First-principles data

- TaRbSI4 (C2): r²SCAN+D3(BJ)+SOC volume per atom 37.3 Å3/atom
- Ga2CaB2O7 (R32): SevenNet-l3i5 (machine-learned potential) volume per atom 14.2 Å3/atom
- In3CuNi2 (Cmmm): hybrid DFT (HSE06) (remark: doubtful: it includes the strain energy of another functional's geometry) E_form -0.20 eV atom⁻¹
- IrCu2Al (I4/mmm), on the lattice of NiCu2Al: WC DOS within ~0.2 eV of EF 0.472 states/eV per atom, mean carrier speed at the Fermi energy 5.472 10⁵ m/s
- TiSnTaS6 (P3m1): DFT (PBEsol) DOS within ~0.2 eV of EF 0.322 states/eV per atom
- NbTiLa2Ge2 (P-4m2): hybrid DFT (HSE06) DOS within ~0.2 eV of EF 0.588 states/eV per atom, isotropic shear modulus μ (Hill approximation) 31.97 GPa, isotropic Young's modulus in the Voigt–Reuss–Hill (VRH) scheme 79.91 GPa, C11 117.2 GPa, C12 71.62 GPa, C13 27.29 GPa
- Mo2P3 (P-6m2), +2.25% biaxial strain in the (0001) plane, other dimensions held: DFT (r2SCAN) DOS within ~0.2 eV of EF 0.201 states/eV per atom, elastic strain energy 16.80 meV per atom, ⟨σ∥⟩ (tension positive) 7.245 GPa
- RbNaBr2 (R-3m): r²SCAN0+SOC calculated band gap 6.19 eV
- PdPt2Rh (P4/mmm): DFT (LDA) DOS within ~0.2 eV of EF 1.909 states/eV per atom, mean carrier speed at the Fermi energy 2.909 10⁵ m/s
- GaZnY (P63mc), at 12 GPa: DFT (LDA) DOS within ~0.2 eV of EF 0.145 states/eV per atom
- Ni2CuIn (P4/mmm): DFT (LDA) volume per atom 12.4 Å3/atom
- ZrSi5C6 (R3): DFT (PBEsol) calculated band gap 0.93 eV
- BiScO4 (P2/c): PET-OMat-S+D3(BJ) (machine-learned potential) bulk modulus B0 140 GPa
- GaInSc2N4 (Cmmm): DFT (r2SCAN) (remark: without LO-TO splitting) top zone-centre optical mode 648 1/cm
- HgN2 (C2/m): RPA@r²SCAN (remark: doubtful: it includes the strain energy of another functional's geometry) E_form 0.06 eV atom⁻¹
- Pr2CaS3 (P-3m1): DFT (PBEsol) net spin moment 0.80 μ_B/atom
- AlCu2Sc3 (P4/mmm): rSCAN DOS within ~0.2 eV of EF 0.602 states/eV per atom
- CaCsH2F (P4/mmm): DFT (r2SCAN) ε(0) 8.2
- Al6CuAg (P4/mmm): DFT (PBEsol) DOS within ~0.2 eV of EF 0.357 states/eV per atom
- CdCuAgSiSe4 (I-4), +3.6% uniaxial strain along [110], other dimensions held: hybrid DFT (HSE06) (remark: without LO-TO splitting) top zone-centre optical mode 400 1/cm
- GaS (Fmm2): DFT (LDA) lowest Γ-point phonon frequency excluding acoustic modes (imaginary reported as negative) 68.29 1/cm
- MgCaSrTeO6 (Cm): DFT (r2SCAN) lowest Γ-point phonon frequency excluding acoustic modes (imaginary reported as negative) 46.32 1/cm, average ε∞ 3.459, orientationally averaged refractive index in the long-wavelength limit 1.860
- ZrSe (P4/nmm): HSE06+D3(BJ) calculated band gap 0.00 eV
- Ni4LaSi (Cmmm): DFT (PBEsol) volume per atom 13.9 Å3/atom